DFT results

## β-gallia, pair made of an O interstitial and H in an interstitial position, net spin 1 μB at charge +2 and 0 μB at charge +1
DD-r2SCAN results
remark: the pair isn't bound at some charges; such barriers missed their lab check, and real ones can be far lower
ΔEb for electron capture, q = +2 (classical, from potential energy curves along the configuration coordinate): 0.66 eV
non-radiative electron-capture barrier by Marcus theory, starting from charge state +2: 0.77 eV